First-principles data

Within evGW0@r2SCAN, InAlAs2 [P3m1] is found to have a calculated Eg (direct) of 1.552 eV.
Within B3LYP, Sn3CdS2Se2 [No. 166] is found to have a calculated Eg (direct) of 0.799 eV.
Within r²SCAN, Li2BaSnO4 [No. 121] is found to have a calculated Eg (direct) of 3.309 eV.
Within r2SCAN+D3(BJ), SrPb2As2 [No. 164] is found to have a calculated Eg (direct) of 0.775 eV.
Ca2AsI [P3m1] (+3.38% shear strain between [0001] and [1-100]) was studied in HSE06@PBE, where its calculated Eg (direct) equals 2.789 eV.
Within rev-vdW-DF2, Ge4SSe2Te [No. 6] is found to have a calculated Eg (direct) of 0.676 eV.
In the lab, Kr (solid, Fm-3m) shows a band gap of 11.7 eV (from Wannier series limit, n=2 and 3 lines, optical exciton series). Within HSE06+D3, Kr [No. 229] is found to have a calculated Eg (direct) of 8.637 eV.
Experiment gives AgInSe2 (chalcopyrite, I-42d) a band gap of 1.24 eV. AgInSe2 [No. 166] was studied in HISS (remark: doubtful), where its calculated Eg (direct) equals 0.687 eV.